[DFT-r2SCAN] Mn₂NiAl₃ (No. 123): net magnetization = 0.00 μB per atom
[DFT-r2SCAN] YAg5Zn7 (Imm2): g(EF) = 0.41 per eV per atom
[r2SCAN+rVV10] CaAs (No. 194): G = 34.8 GPa, Young's modulus = 85.8 GPa, Poisson ratio (ν) = 0.23, calculated density = 3.71 g/cm3, bulk modulus (K) = 53.9 GPa, universal anisotropy index A^U = 0.14
[DFT-r2SCAN] Ta2Mn3Si (P63/mmc): magnitude of the Mn spin magnetic moment with spin-orbit coupling = 2.00 Bohr magnetons
[r2SCAN+rVV10] C₆H₂N₁₀O₁₀ (No. 14): mean Bader charge on carbon atoms = 0.74 e, mean Bader charge on hydrogen atoms = 0.21 e, mean Bader charge on oxygen atoms = -0.41 e, mean Bader charge on nitrogen atoms = -0.08 e
[DFT-r2SCAN] Ca₂Pd₅Zn₅ (No. 47): mean Bader charge on calcium atoms = 1.43 e, mean Bader charge on palladium atoms = -0.70 e, mean Bader charge on zinc atoms = 0.12 e
[DFT-r2SCAN] Sc₃RhGa₂AlGe₂ (No. 38) (remark: metallic, and in good metals electrons carry most of the heat): B/G = 1.48, longitudinal wave speed cL = 6.02 km s⁻¹, transverse elastic wave velocity vt = 3.59 km s⁻¹, Debye sound velocity vD = 3.97 km s⁻¹, Debye temperature TD = 458 K, minimum lattice contribution to the thermal conductivity = 1.1 W/m·K
[DFT-r2SCAN] BaMgPt₂In (No. 119): absorption cross section per particle volume (C_abs/V) for a small sphere immersed in water, 400 to 700 nm = 23 μm²/μm³, absorption cross section per particle volume (C_abs/V) for a small sphere immersed in water, 700 to 1350 nm = 7.2 μm²/μm³
[DFT-r2SCAN] RuRh₆Ga (No. 123): bulk elastic modulus = 265 GPa
[DFT-r2SCAN] Ba₂YHO₃ (No. 129): principal component of the electric field gradient at the yttrium site = 11.5 ×10²¹ V/m², electric field gradient asymmetry η at the yttrium nucleus = 0.00, principal component of the electric field gradient at the hydrogen site = 0.143 ×10²¹ V/m², electric field gradient asymmetry η at the hydrogen nucleus = 0.00, magnitude of CQ(H) = 0.0099 MHz, H NQR frequency ν_NQR (highest line) = 0.0074 MHz
[DFT-HSE06] SrCa₇Mn₇TiO₂₃ (No. 1): calculated bandgap Eg for a single spin orientation = 3.67 eV
[DFT-r2SCAN] LaMnSi2 (Cmcm): G = 62.0 GPa, Young's modulus = 150 GPa, Poisson ratio (ν) = 0.21, calculated density = 5.29 g/cm3, bulk modulus (K) = 84.8 GPa, universal anisotropy index A^U = 0.07